{"compound": "Sn2GeSi", "space_group": "R3m", "method": "PET-MAD-S 1.6 (machine-learned potential)", "C44 [GPa]": 23.93, "Poisson's ratio (Voigt–Reuss–Hill average)": 0.285, "empirically estimated Vickers hardness [GPa]": 4.078}
{"compound": "CoCu", "space_group": "P-3m1", "method": "MACE-MPA-0 (machine-learned potential)", "C44 [GPa]": 50.49}
{"compound": "hexagonal Cs₂Mg₂Br₃I₃", "space_group": "P6̄m2", "method": "PET-OMat-S (machine-learned potential)", "C44 [GPa]": 0.42, "Poisson's ratio (Voigt–Reuss–Hill average)": 0.367}
{"compound": "Ti3CN2", "space_group": "P-3m1", "method": "PET-MAD-S 1.6 (machine-learned potential)", "C44 [GPa]": 189.0}
{"compound": "tetragonal Al₄PAs₃", "space_group": "I4̄2m", "method": "GFN1-xTB (tight binding)", "C44 [GPa]": 41.80, "Poisson's ratio (Voigt–Reuss–Hill average)": 0.305, "empirically estimated Vickers hardness [GPa]": 4.637, "v_L (polycrystal) [km/s]": 5.587, "v_t (polycrystal) [km/s]": 2.961, "Debye temperature from elastic wave velocities [K]": 354.0}
{"compound": "tetragonal Hf₂Si₂SeS", "space_group": "P4mm", "method": "DFT (PBEsol)", "remark": "doubtful", "C44 [GPa]": 98.96, "Poisson's ratio (Voigt–Reuss–Hill average)": 0.224, "v_L (polycrystal) [km/s]": 5.362, "v_t (polycrystal) [km/s]": 3.200, "Debye temperature from elastic wave velocities [K]": 410.5}
{"compound": "rhombohedral HfTiBN", "space_group": "R3m", "method": "PET-OMat-S (machine-learned potential)", "C44 [GPa]": 146.3}
{"compound": "In3NPSb", "space_group": "P3m1", "method": "PET-OMAD-S (machine-learned potential)", "C44 [GPa]": 18.56, "Poisson's ratio (Voigt–Reuss–Hill average)": 0.360, "v_L (polycrystal) [km/s]": 3.907, "v_t (polycrystal) [km/s]": 1.827, "Debye temperature from elastic wave velocities [K]": 211.1}
{"compound": "trigonal RuCoNi", "space_group": "P3m1", "method": "MACE-MPA-0 (machine-learned potential)", "C44 [GPa]": 113.4, "Poisson's ratio (Voigt–Reuss–Hill average)": 0.269, "v_L (polycrystal) [km/s]": 6.300, "v_t (polycrystal) [km/s]": 3.541, "Debye temperature from elastic wave velocities [K]": 509.6}
{"compound": "MgGeP2", "space_group": "I-42d", "method": "DFT (PBEsol)", "C44 [GPa]": 44.56, "Poisson's ratio (Voigt–Reuss–Hill average)": 0.308, "v_L (polycrystal) [km/s]": 6.021, "v_t (polycrystal) [km/s]": 3.172, "Debye temperature from elastic wave velocities [K]": 377.4}
{"compound": "SnSiC2", "space_group": "P3m1", "method": "PET-OMAD-S (machine-learned potential)", "C44 [GPa]": 88.84}
{"compound": "hexagonal CrMo₃C₂N₂", "space_group": "P6̄m2", "method": "SevenNet-l3i5 (machine-learned potential)", "C44 [GPa]": 55.08, "Poisson's ratio (Voigt–Reuss–Hill average)": 0.374, "v_L (polycrystal) [km/s]": 7.701, "v_t (polycrystal) [km/s]": 3.456, "Debye temperature from elastic wave velocities [K]": 540.6}
{"compound": "tetragonal Hf₃TiC₂N₂", "space_group": "P4mm", "method": "PET-OMAD-S (machine-learned potential)", "C44 [GPa]": 135.8}
{"compound": "rhombohedral GeSb₂Se₂Te₂", "space_group": "R3̄m", "method": "MACE-MPA-0 (machine-learned potential)", "C44 [GPa]": 10.43, "Poisson's ratio (Voigt–Reuss–Hill average)": 0.381, "v_L (polycrystal) [km/s]": 3.083, "v_t (polycrystal) [km/s]": 1.350, "Debye temperature from elastic wave velocities [K]": 149.9}
{"compound": "In4TeSeS2", "space_group": "P3m1", "method": "PET-OMat-S+D3(BJ) (machine-learned potential)", "C44 [GPa]": 11.37, "largest normal-mode wavenumber at the simulation cell's Brillouin-zone center [1/cm]": 256.0, "ΔE_mix vs. P3m1 In₂SeS and P3m1 In₂TeS [meV atom⁻¹]": 4.416}
{"compound": "trigonal TaMo₂WCN₃", "space_group": "P3m1", "method": "PET-OMat-S (machine-learned potential)", "C44 [GPa]": 215.0, "largest normal-mode wavenumber at the simulation cell's Brillouin-zone center [1/cm]": 659.6, "ΔE_mix vs. P3m1 TaMo₃CN₃ and P3m1 TaW₃CN₃ [meV atom⁻¹]": -15.60}